First-principles data

tetragonal LiInO in No. 123; RPBE; mean atomic volume: 14 A^3/atom